Calculated properties

Compound  Symmetry  Case  Theory  Remark  Isotropic part of the ¹⁹⁷Au hyperfine tensor [MHz]  ¹⁹⁷Au anisotropic hyperfine coupling b (A_∥ = a + 2b) [MHz]
diamond cubic Si  Fd-3m  Au on Si's site, charge +1, spin 1, about Cs symmetry, nucleus: Au with 4 Si at 2.44 to 2.47 Å, part of the defect and with the most spin  PBEsol on HSE06 geometries  transition-metal guests' couplings missed their lab check; the ground state is unsure; the orbital term is left out, and may be large  -14.9  -6.75
wurtzite ZnO  P63mc  Au on Zn's site, charge 0, spin 1/2, about Cs symmetry, nucleus: Au with 3 O at 2.04 to 2.25 Å, part of the defect and with the most spin  DD-PBE0 on HSE06 geometries  transition-metal guests' couplings missed their lab check; the orbital term is left out, and may be large  165  -18.4
alpha-quartz silicon dioxide  P3221, trigonal  Au_Si defect, charge +1, spin 1, about C1 symmetry, nucleus: Au with 4 O at 1.87 to 1.89 Å, part of the defect and with the most spin  HSE  transition-metal guests' couplings missed their lab check; the orbital term is left out, and may be large  -68.9  2.99
beta-Si3N4  P63/m  interstitial Au, charge 0, spin 1/2, about C3h symmetry, nucleus: Au with 9 N at 2.54 to 2.88 Å and 3 Si at 2.70 Å, part of the defect and with the most spin  PBEsol on HSE06 geometries  transition-metal guests' couplings missed their lab check  2398  0.72